otherwise H-covered Si(001)-2×1, gain peak (mostly the Si-H stretch of SiH bonded to Ge and two Si) in the infrared difference spectrum (after less before, reacting groups only, field normal to the surface, 20 cm-1 line width) of the step GeH4(g) → GeH3* + H* (at the two atoms of one dimer (bare Si and bare Ge)), 2.4 nm² cell; r2SCAN+rVV10 (remark: not checked against measurements; this method's intensities are noisy on Si and Ge, and weak ones by twofold or more; the product may have lower forms); IR band strength gained per cell, quoted for a single line with the same peak height: 24 km/mol
glassy Ga2O3, O atom (neighbours Ga at 1.88 Å (which has 5 O), Ga at 1.91 Å (3 O), Ga at 2.02 Å (5 O); 2.14 Å from the defect) at an O vacancy (charge +1; the missing O was bonded to 3 Ga; nearest metals Ga at 1.7 Å, Ga at 2.1 Å, Ga at 2.4 Å, Ga at 2.6 Å and Ga at 3.3 Å); HSE06 on r2SCAN geometries (remark: not checked against measurements; a learned potential made the glass; this form is never the stable one in HSE06); ¹⁷O a_iso: -51.8 MHz; ¹⁷O hyperfine principal value (smallest in magnitude): -38.7 MHz; ¹⁷O hyperfine tensor eigenvalue of second-largest magnitude: -39.2 MHz; largest-magnitude principal value of the ¹⁷O hyperfine tensor: -77.6 MHz
titanium trialuminide (space group I4/mmm), antisite Al on the Ti sublattice (Al_Ti), D0_22 structure; PBEsol + dilute-defect thermodynamics (remark: not checked against measurements); E_f^eff (300 °C, stoichiometric): 1.27 eV; E_f^eff (300 °C, 0.2 at.% excess Al): 0.00 eV; E_f^eff (300 °C, 0.2 at.% excess Ti): 2.54 eV
interstitial In in borosilicate glass at 4 B : 15 Si, charge q = +1, EF − E_VBM = Eg/2, mean of the per-cell minimum-energy sites; DFT-r2SCAN (remark: not checked against measurements; the glass is a bond-switching model); solution energy with respect to elemental bulk In: 0.50 eV; formation energy with μ_In set to the energy of an isolated In atom: -1.90 eV
the reaction CH3C(CH2)N* → CH2C(CH2)N* + H* on Si-terminated TaSi2(10-12); rev-vdW-DF2 (remark: the surface itself rearranges); C-H bond length in the transition state (breaking bond): 1.57 Å; imaginary frequency of the transition state (magnitude, rigid slab): 844 cm^-1; net adsorbate charge at the transition state from Bader analysis: -2.07 e; zero-point vibrational energy correction to the forward reaction barrier: -0.14 eV
2H-tungsten disulfide (space group P63/mmc), interstitial K atom (K_i); DD-RSH-CAM (remark: a lower state may be missing; this method missed its lab check); highest stable charge state: 1 e; lowest stable defect charge state: 0.00 e
CaZrO3 with the perovskite structure, (001) epitaxial film at a biaxial misfit strain of +2%, P21/m phase, pseudocubic axes chosen so that a ≤ b; PBEsol on r2SCAN+rVV10 geometries (remark: not checked against measurements); average Born effective charge of O along the a axis: -2.75 e; average Born effective charge of O along the b axis: -2.69 e; mean oxygen Born dynamical charge along c: -2.79 e
reaction CF3CHFCF3(g) + e⁻ → CF3CHF(g) + CF3⁺(g) + 2e⁻, parent molecule: 1,1,1,2,3,3,3-heptafluoropropane; B2GP-PLYP-D3(BJ)//ωB97X-D3(BJ) (remark: this method's mean absolute error is over its lab check's limit); minimum energy thermochemically required for the reaction at 0 K: 12.90 eV
O vacancy near the interface of HfO2/SiO2 on Si(001), 0.7 Å into the amorphous SiO2 from interface 1, the upper (001) face of Si against SiO2, total charge 0, reaction: Si-Si + HF → Si-F + H-Si; r2SCAN+rVV10 (remark: one path at one site in one model; an end point may not be fully relaxed; the reactants have a lower arrangement; not checked against measurements); ΔEIS vs. neutral site + HF(g): -0.42 eV
amorphous InGaZnO4, In atom (bonded to 5 O; 3.10 Å from the defect) at an O vacancy holding one H (charge -1; as H on metal; the missing O was bonded to 3 In; nearest metals In at 1.9 Å, In at 2.0 Å, In at 2.2 Å, Zn at 3.0 Å and In at 3.1 Å); HSE06 on r2SCAN geometries (remark: such values missed their lab check, which had only other elements; a learned potential made the glass; it may ionize in a larger cell; metals trap two of the electrons, and in HSE06 such forms are almost never as stable as charge +1); nuclear quadrupole interaction constant C_Q(¹¹⁵In): 282 MHz
deposition of solid Rh from gaseous RhF6 and HCHO by RhF6 + 3 HCHO → Rh + 3 CO + 6 HF, with all other species gaseous; ωB97M(2) with measured sublimation enthalpies (remark: the same calculation in ωB97M-V missed its lab check); heat of reaction at 298 K (ΔH): -9.75 eV
wurtzite ZnO alloyed with Sr at 33.3% of the cation sites, σ = 0, Zn32Sr16O48 SQS (one configuration), lowest path found for P reversal of 48 f.u., no constraint on the path; r2SCAN+rVV10 (remark: not checked against measurements; the path passes a structure below both polar states); barrier height for polarization switching: 10.1 meV per formula unit
gas-phase silylation reaction ScCl3 + SiH4 → Sc(SiH3)Cl2 + HCl; transition-state theory with Eckart tunneling on ωB97M-V//ωB97X-D3(BJ) (remark: not checked against measurements; in ωB97M-V at 300 °C it's limited by the products' separation, so only an upper bound); log10 of the reaction efficiency k/k_coll at 100 °C in the high-pressure limit: -29.6; log10 of the reaction efficiency k/k_coll at 200 °C in the high-pressure limit: -23.1; log10 of the reaction efficiency k/k_coll at 300 °C in the high-pressure limit: -18.9; log10 of the reaction efficiency k/k_coll at 400 °C in the high-pressure limit: -16.0
single Mo adatom on bare CoSi2(111), ending in a Si-Co-Si trilayer; transition-state theory on rev-vdW-DF2 with r2SCAN+rVV10's prefactor (remark: the same calculation in r2SCAN+rVV10 missed its lab check on barriers); per-path rate constant for hopping in the lowest-barrier direction at 25 °C: 2.6e-29 s⁻¹; per-path rate constant for hopping in the lowest-barrier direction at 100 °C: 6.2e-21 s⁻¹; per-path rate constant for hopping in the lowest-barrier direction at 250 °C: 2.2e-11 s⁻¹; per-path rate constant for hopping in the lowest-barrier direction at 400 °C: 4.4e-06 s⁻¹
[Ni(OH)3(H2O)3] (solvent: water), oct., spin mult. 2; ωB97M-V/SMD//B3LYP-D4 with 12 explicit outer waters; mean total intrinsic atomic orbital (IAO) charge of the outer-shell waters: -0.08 e
t-Hf0.5Zr0.5O2:Y (P42/nmc) with 6.25% Y on the cation sublattice and 1.56% charge-compensating V_O on the O sublattice, epitaxially strained to the (001) plane of the polar phase at -2% biaxial strain, in its own lowest-energy orientation, single Hf15Zr15Y2O63 SQS; DFT-r2SCAN (remark: not checked against measurements); shortest lattice parameter of the pseudocubic cell: 4.965 Å; second-longest pseudocubic lattice parameter: 5.141 Å; longest pseudocubic axis: 5.172 Å
lutetium nickel silicide LuNi2Si2 (space group I4/mmm), (100) single crystal, transport along [010], fully diffuse surface scattering (p = 0); r2SCAN + a Boltzmann size-effect model (remark: not checked against measurements; its bulk resistivity comes from a calculation that missed its lab check); thin-film resistivity at 295 K and 5 nm thickness: 33.8 μΩ cm; thin-film resistivity at 295 K and 10 nm thickness: 27.0 μΩ cm; thin-film resistivity at 295 K and 20 nm thickness: 23.6 μΩ cm
Zr(OEt)4 adsorbed on α-cristobalite SiO2(101) with 4.9 single silanols per nm², coverage 0.61 per nm², intact; r2SCAN+rVV10; q_ads (Bader, net): 0.08 e; adsorption-induced vacuum level shift: -0.34 eV
the gas-phase reaction TeH(SiMe3) → TeH + SiMe3; a collision-limit estimate on PBE0-D3(BJ) (remark: not checked against measurements; spin-orbit coupling is treated only roughly); log10 of an upper bound on the high-pressure rate constant in s⁻¹ at 200 °C: -13.7; log10 of an upper bound on the high-pressure rate constant in s⁻¹ at 300 °C: -8.4; log10 of an upper bound on the high-pressure rate constant in s⁻¹ at 400 °C: -4.6
β-Si3N4(0001) with 6.0 NH2 and 6.0 NH per nm², surface N atom (bonded to 3 Si; 1.2 Å below the surface's top heavy atom; one of 3 alike); PBEsol ΔSCF on r2SCAN+rVV10 geometries (remark: its lab check passed, but had no case like this); N 1s photoelectron peak position on a vacuum-referenced binding-energy scale calibrated with one experimental line: 400.74 eV; ΔBE(N 1s) vs. the substrate peak: 0.19 eV
substitutional Mo on the Hf site in freestanding 1T-HfS2 monolayer; DFT-HSE06 (remark: not checked against measurements); formation energy when neutral (from bcc Mo and hcp Hf): 4.01 eV
aluminum nitride (space group P63mc), knocked-on nitrogen atom, wurtzite-type, 192-atom supercell at 0 K, recoil atom 4-fold coordinated by Al, launched along [0.19 0.81 -1 0.17], 14° from head-on with a bonding partner, Al atom 1.8 Å along the launch line and 0.4 Å off it; r2SCAN molecular dynamics (remark: not checked against measurements; from the kinematics of one head-on collision with a free atom); minimum hydrogen ion kinetic energy to reach the recoil threshold for any stable defect: 236 eV; minimum helium ion kinetic energy to reach the recoil threshold for any stable defect: 85.3 eV; minimum boron ion kinetic energy to reach the recoil threshold for any stable defect: 60.0 eV; minimum fluorine ion kinetic energy to reach the recoil threshold for any stable defect: 60.4 eV; minimum argon ion kinetic energy to reach the recoil threshold for any stable defect: 76.7 eV; minimum arsenic ion kinetic energy to reach the recoil threshold for any stable defect: 111 eV
Si-O bond-breaking step in wet etching of SiO2 (modeled by the Si(OH)2F-OSiH3 cluster) by liquid water, 3 additional explicit water molecules, pure water, associative mechanism; ωB97M-V/C-PCM//B3LYP-D4 (remark: this method missed its lab check); Gibbs free energy of the reactant complex relative to the separated reactants at 25 °C: 11.3 kJ mol⁻¹; Gibbs free energy of the first transition state (Si-O bond formation) relative to the separated reactants at 25 °C: 38.6 kJ mol⁻¹; ΔG(INT1, adduct) at 25 °C relative to separated reactants: 30.1 kJ mol⁻¹; free energy of intermediate 2 (an adduct) with respect to the isolated reactants at 25 °C: 52.3 kJ mol⁻¹; G(TS3, H transfer) − G(isolated reactants) at 25 °C: 54.0 kJ mol⁻¹; relative Gibbs energy of intermediate 3 (adduct, 25 °C, separated reactants = 0): 50.6 kJ mol⁻¹
atomic B adlayer on Ni(111), lateral cell area: 0.85 nm²; r2SCAN+rVV10//rev-vdW-DF2 (remark: not checked against measurements; lies above a mixture of thinner and denser layers in rev-vdW-DF2); average formation energy per adsorbate at a coverage of 16.5 nm⁻², relative to gas-phase BH3 and H2: -1.12 eV; average formation energy per adsorbate at a coverage of 18.9 nm⁻², relative to gas-phase BH3 and H2: -1.12 eV